First-principles data

amorphous oxide of Ga and Zn in the atomic ratio 2:1, O atom (neighbours Ga at 1.80 Å (which has 4 O), Zn at 1.89 Å (4 O), Zn at 1.93 Å (4 O); 3.23 Å from the defect) at interstitial H (charge -1; as H on metal; nearest metals Ga at 1.6 Å, Ga at 2.1 Å, Ga at 2.9 Å, Zn at 3.1 Å and Zn at 3.2 Å)
functional: HSE06 on r2SCAN geometries
remark: such values missed their lab check; a learned potential made the glass; usually not the lowest form at this charge; includes a lasting rearrangement of the glass
quadrupole coupling C_Q of ¹⁷O: 5.38 MHz
field-gradient asymmetry η: 0.38

low-density amorphous structure of InGaZnO₄ at 5.24 grams per cubic centimetre, O atom (bonded to 1 In, 1 Ga and 1 Zn; 3.08 Å from the defect) at an O vacancy holding one H (charge +1; as H on metal; the missing O was bonded to 2 Ga and 1 Zn; nearest metals Ga at 1.8 Å, Ga at 1.9 Å, Zn at 2.6 Å, Zn at 3.0 Å and Zn at 3.2 Å)
functional: LAK on r2SCAN geometries
remark: such values missed their lab check; a learned potential made the glass
quadrupole coupling C_Q of ¹⁷O: 4.84 MHz

amorphous 2:1:3 indium-gallium-zinc oxide, O atom (bonded to 1 In, 1 Ga and 1 Zn at 1.85 to 2.21 Å), defect-free, quenched sample 1
functional: r²SCAN
remark: such values missed their lab check; a learned potential made the glass
quadrupole coupling C_Q of ¹⁷O: 4.41 MHz
field-gradient asymmetry η: 0.54

amorphous oxide of Ga and Zn in the atomic ratio 5:1, O atom (bonded to 3 Ga; 3.88 Å from the defect) at interstitial H (charge -1; as H on metal; nearest metals Ga at 1.7 Å, Ga at 2.0 Å, Ga at 2.5 Å, Zn at 2.9 Å and Ga at 3.1 Å)
functional: LAK on r2SCAN geometries
remark: such values missed their lab check; a learned potential made the glass; usually not the lowest form at this charge
quadrupole coupling C_Q of ¹⁷O: 5.14 MHz

amorphous 1:1:2 indium-gallium-zinc oxide, O atom (bonded to 1 In and 3 Zn; 2.40 Å from the defect) at interstitial H (charge -1; as a hydroxyl; nearest metals Zn at 2.3 Å, Zn at 2.5 Å, Zn at 2.6 Å, In at 2.9 Å and Zn at 2.9 Å)
functional: r²SCAN
remark: such values missed their lab check; a learned potential made the glass; it may ionize in a larger cell; metals trap two of the electrons, and in HSE06 such forms are almost never as stable as charge +1; includes a lasting rearrangement of the glass
quadrupole coupling C_Q of ¹⁷O: 1.50 MHz
field-gradient asymmetry η: 0.80

amorphous 1:3:2 indium-gallium-zinc oxide, O atom (bonded to 1 In, 1 Ga and 1 Zn; 2.94 Å from the defect) at an O vacancy holding two H (charge +2; as one H on metal and a hydroxyl; the missing O was bonded to 2 In, 1 Ga and 1 Zn; nearest metals Ga at 1.7 Å, In at 2.2 Å, Zn at 2.6 Å, In at 2.7 Å and Ga at 3.7 Å)
functional: LAK on r2SCAN geometries
remark: such values missed their lab check; a learned potential made the glass
quadrupole coupling C_Q of ¹⁷O: 4.38 MHz

amorphous 2:3:1 indium-gallium-zinc oxide, O atom (bonded to 1 In, 2 Ga and 1 Zn at 1.86 to 2.25 Å), defect-free, quenched sample 1
functional: HSE06 on r2SCAN geometries
remark: such values missed their lab check; a learned potential made the glass
quadrupole coupling C_Q of ¹⁷O: -1.99 MHz

amorphous 3:1:1 indium-gallium-zinc oxide, O atom (bonded to 1 In, 1 Ga and 2 Zn; 2.99 Å from the defect) at an O vacancy holding one H (charge -1; as H on metal; the missing O was bonded to 3 In and 1 Ga; nearest metals Ga at 1.7 Å, In at 2.4 Å, In at 2.6 Å, In at 2.9 Å and In at 3.4 Å)
functional: r²SCAN
remark: such values missed their lab check; a learned potential made the glass; it may ionize in a larger cell; metals trap two of the electrons, and in HSE06 such forms are almost never as stable as charge +1; includes a lasting rearrangement of the glass
quadrupole coupling C_Q of ¹⁷O: -2.63 MHz
field-gradient asymmetry η: 0.28

amorphous 4:2:3 indium-gallium-zinc oxide, O atom (bonded to 3 In at 2.08 to 2.09 Å), defect-free, quenched sample 3
functional: HSE06 on r2SCAN geometries
remark: such values missed their lab check; a learned potential made the glass
quadrupole coupling C_Q of ¹⁷O: 4.57 MHz

amorphous In-Zn oxide (In:Zn = 5:1), O atom (bonded to 3 In; 1.72 Å from the defect) at interstitial H (charge +1; as a hydroxyl; nearest metals In at 2.5 Å, In at 2.7 Å, In at 2.8 Å, In at 2.8 Å and In at 2.9 Å)
functional: r²SCAN
remark: such values missed their lab check; a learned potential made the glass; the sign means little, as η is near 1
quadrupole coupling C_Q of ¹⁷O: 3.64 MHz
field-gradient asymmetry η: 1

amorphous In-Ga-Zn oxide (In:Ga:Zn = 2:1:1), O atom (bonded to 2 In and 1 Ga; 3.94 Å from the defect) at interstitial H (charge +1; as a hydroxyl; nearest metals Zn at 2.5 Å, In at 2.6 Å, In at 2.7 Å, In at 2.9 Å and In at 3.2 Å)
functional: r²SCAN
remark: such values missed their lab check; a learned potential made the glass
quadrupole coupling C_Q of ¹⁷O: 4.55 MHz
field-gradient asymmetry η: 0.58

amorphous 5:1:3 indium-gallium-zinc oxide, O atom (bonded to 2 In and 1 Ga; to 3 In and 1 Ga without the defect; 3.66 Å from the defect) at interstitial H (charge +1; as a hydroxyl; nearest metals Zn at 2.4 Å, In at 2.7 Å, In at 2.9 Å, In at 2.9 Å and In at 2.9 Å)
functional: HSE06 on r2SCAN geometries
remark: such values missed their lab check; a learned potential made the glass; includes a lasting rearrangement of the glass
quadrupole coupling C_Q of ¹⁷O: 4.14 MHz

amorphous 4:1:1 indium-gallium-zinc oxide, O atom (bonded to 3 In and 1 Zn at 1.91 to 2.22 Å), defect-free, quenched sample 1
functional: r2SCAN with semicore states
remark: such values missed their lab check; a learned potential made the glass
quadrupole coupling C_Q of ¹⁷O: -2.32 MHz

amorphous oxide of In and Zn in the atomic ratio 1:3, O atom (bonded to 4 Zn; 3.84 Å from the defect) at interstitial H (charge +1; as a hydroxyl; nearest metals Zn at 2.3 Å, In at 2.7 Å, Zn at 2.7 Å, Zn at 2.8 Å and In at 2.8 Å)
functional: LAK on r2SCAN geometries
remark: such values missed their lab check; a learned potential made the glass
quadrupole coupling C_Q of ¹⁷O: 2.13 MHz

amorphous In2O3, O atom (bonded to 4 In; 3.63 Å from the defect) at interstitial H (charge -1; as a hydroxyl; nearest metals In at 2.6 Å, In at 2.7 Å, In at 3.0 Å, In at 3.1 Å and In at 3.2 Å)
functional: r²SCAN
remark: such values missed their lab check; a learned potential made the glass; it may ionize in a larger cell; metals trap two of the electrons, and in HSE06 such forms are almost never as stable as charge +1; includes a lasting rearrangement of the glass
quadrupole coupling C_Q of ¹⁷O: -1.49 MHz
field-gradient asymmetry η: 0.63

amorphous 2:2:1 indium-gallium-zinc oxide, O atom (bonded to 2 In and 2 Zn at 1.94 to 2.15 Å), defect-free, quenched sample 8
functional: HSE06 on r2SCAN geometries
remark: such values missed their lab check; a learned potential made the glass
quadrupole coupling C_Q of ¹⁷O: -2.81 MHz

amorphous oxide of In and Ga in the atomic ratio 2:1, O atom (bonded to 3 In and 1 Ga; 2.71 Å from the defect) at interstitial H (charge -1; as H on metal; nearest metals Ga at 1.5 Å, Ga at 2.6 Å, Ga at 2.9 Å, In at 2.9 Å and In at 3.3 Å)
functional: HSE06 on r2SCAN geometries
remark: such values missed their lab check; a learned potential made the glass; usually not the lowest form at this charge; includes a lasting rearrangement of the glass
quadrupole coupling C_Q of ¹⁷O: 2.06 MHz

amorphous 1:3:6 indium-gallium-zinc oxide, O atom (bonded to 2 Ga and 1 Zn; 3.93 Å from the defect) at interstitial H (charge +1; as a hydroxyl; nearest metals Zn at 2.4 Å, Zn at 2.5 Å, Zn at 2.5 Å, Zn at 2.6 Å and Ga at 2.8 Å)
functional: HSE06 on r2SCAN geometries
remark: such values missed their lab check; a learned potential made the glass
quadrupole coupling C_Q of ¹⁷O: 5.74 MHz

amorphous 1:2:1 indium-gallium-zinc oxide, O atom (bonded to 2 Ga and 1 Zn; to 1 In, 2 Ga and 1 Zn without the defect; 3.70 Å from the defect) at an O vacancy holding one H (charge -1; as H on metal; the missing O was bonded to 1 In, 1 Ga and 1 Zn; nearest metals In at 2.0 Å, Zn at 2.1 Å, Ga at 2.6 Å, Ga at 3.2 Å and Zn at 3.5 Å)
functional: LAK on r2SCAN geometries
remark: such values missed their lab check; a learned potential made the glass; metals trap two of the electrons, and in HSE06 such forms are almost never as stable as charge +1; includes a lasting rearrangement of the glass
quadrupole coupling C_Q of ¹⁷O: 4.28 MHz

amorphous In-Ga-Zn oxide (In:Ga:Zn = 5:1:6), O atom (bonded to 2 In, 1 Ga and 1 Zn; 2.85 Å from the defect) at interstitial H (charge -1; as H on metal; nearest metals Zn at 1.7 Å, In at 2.0 Å, In at 2.6 Å, Zn at 3.0 Å and Ga at 3.1 Å)
functional: r²SCAN
remark: such values missed their lab check; a learned potential made the glass; usually not the lowest form at this charge
quadrupole coupling C_Q of ¹⁷O: -2.72 MHz
field-gradient asymmetry η: 0.56

amorphous oxide of In and Ga in the atomic ratio 1:5, O atom (bonded to 3 Ga at 1.80 to 1.94 Å), defect-free, quenched sample 2
functional: r²SCAN
remark: such values missed their lab check; a learned potential made the glass
quadrupole coupling C_Q of ¹⁷O: 4.97 MHz
field-gradient asymmetry η: 0.61

amorphous In-Ga oxide (In:Ga = 3:1), O atom (bonded to 4 In; 3.98 Å from the defect) at an O vacancy (charge +2; the missing O was bonded to 3 In; nearest metals In at 2.3 Å, In at 2.4 Å, In at 2.5 Å, In at 2.8 Å and Ga at 3.7 Å)
functional: HSE06 on r2SCAN geometries
remark: such values missed their lab check; a learned potential made the glass
quadrupole coupling C_Q of ¹⁷O: 3.19 MHz

amorphous 3:1:2 indium-gallium-zinc oxide, O atom (bonded to 2 In and 1 Ga; 2.82 Å from the defect) at interstitial H (charge -1; as a hydroxyl; nearest metals Zn at 2.4 Å, Zn at 2.4 Å, In at 2.6 Å, In at 2.7 Å and In at 2.9 Å)
functional: HSE06 on r2SCAN geometries
remark: such values missed their lab check; a learned potential made the glass; the structure isn't a minimum in HSE06; it may ionize in a larger cell; metals trap two of the electrons, and in HSE06 such forms are almost never as stable as charge +1; includes a lasting rearrangement of the glass
quadrupole coupling C_Q of ¹⁷O: 4.45 MHz